With HSE06 + SOC, we obtain for valence-band holes in FeOCl-type ZrNI a thermopower at 900 K for a doping level of 1e+18 cm⁻³ of 651 μV/K, a thermopower at 900 K for a doping level of 1e+19 cm⁻³ of 455 μV/K, a thermopower at 900 K for a doping level of 1e+20 cm⁻³ of 275 μV/K and a thermopower at 900 K for a doping level of 1e+21 cm⁻³ of 153 μV/K. With HSE06 + SOC, we obtain for conduction electrons in MoN$_{2}$ in P$\bar{6}$m2 a thermopower at 900 K for a doping level of 1e+18 cm⁻³ of -659 μV/K, a thermopower at 900 K for a doping level of 1e+19 cm⁻³ of -465 μV/K, a thermopower at 900 K for a doping level of 1e+20 cm⁻³ of -276 μV/K and a thermopower at 900 K for a doping level of 1e+21 cm⁻³ of -145 μV/K.